Computed values

With r2SCAN+rVV10, we obtain for MgSO3·5H2O in P1 a heat of formation of -1.31 eV/atom.
With r2SCAN+U, we obtain for CrNb2O6 in P42/mnm a heat of formation of -2.80 eV/atom.
With r2SCAN+rVV10, we obtain for antifluorite SnMg₂ in No. 225 a heat of formation of -0.26 eV/atom. As measured, it has a formation enthalpy of -76.57 kJ/mol, or -0.2645 eV/atom.
With DFT-PBE, we obtain for orthorhombic Na2CrO4 in Cmcm a heat of formation of -1.96 eV/atom. As measured, it has a formation enthalpy of -1342.2 kJ/mol (298 K).
With DFT-r2SCAN, we obtain for CuTbO₂ in No. 194 a heat of formation of -2.60 eV/atom.
Calculations on VNiOF₅ in No. 1 with r2SCAN+U+rVV10 yield a heat of formation of -2.55 eV/atom.
With DFT-r2SCAN, we obtain for Fe₈TiZr₃ in No. 160 a heat of formation of -0.20 eV/atom.
Calculations on Cr₂Co₃F₁₅ in No. 15 with r2SCAN+U yield a heat of formation of -2.50 eV/atom.
Calculations on Cu₂BaGeSe₄ in No. 154 with HSEsol yield a heat of formation of -0.90 eV/atom.
Calculations on CrBr₂ in No. 14 with r2SCAN+rVV10 yield a heat of formation of -0.97 eV/atom. As measured, CrBr2 (monoclinic, C2/m) has a formation enthalpy of -298 kJ/mol.
Calculations on KMgAlSb2 in I-4m2 with HSEsol yield a heat of formation of -0.48 eV/atom.
Calculations on Cu₂CaSrO₄ in No. 123 with DFT-r2SCAN yield a heat of formation of -1.97 eV/atom.
With DFT-r2SCAN, we obtain for Z-phase NbCrN a heat of formation of -0.82 eV/atom.
With DFT-r2SCAN, we obtain for AlLaSi in No. 187 a heat of formation of -0.73 eV/atom.
With r2SCAN+rVV10, we obtain for SrCs₂I₄ in No. 139 a heat of formation of -1.82 eV/atom.
With DFT-PBE, we obtain for GaZnGd in No. 187 a heat of formation of -0.55 eV/atom.
With DFT-PBE, we obtain for ZnSeO3 in Pnma a heat of formation of -1.00 eV/atom. In the lab, ZnSeO3 (β) shows a formation enthalpy of -652.7 kJ/mol (298 K, approximate, derived from dissolution enthalpy, acid solution calorimetry).
With DFT-HSE06, we obtain for UAs2 in Cmmm a heat of formation of -0.82 eV/atom. Experimentally, UAs2 (P4/nmm) has a formation enthalpy of -0.8671 eV/atom (298 K).
With DFT-r2SCAN, we obtain for TeO2 in P3121 a heat of formation of -1.05 eV/atom. As measured, TeO2 (P41212) has a formation enthalpy of -77.3 kcal/mol (298 K).
With DFT-HSE06, we obtain for Ho₂Sr₃O₆ in No. 167 a heat of formation of -3.10 eV/atom.
Calculations on HgWF6 in R-3 with DFT-r2SCAN yield a heat of formation of -2.48 eV/atom.
With r2SCAN0, we obtain for ZrCdTlF₇ in No. 63 a heat of formation of -3.29 eV/atom.
Calculations on CoCrB₂ in No. 38 with DFT-PBEsol yield a heat of formation of -0.44 eV/atom.
With rev-vdW-DF2, we obtain for Si₂O₃Br₂ in No. 150 a heat of formation of -2.08 eV/atom.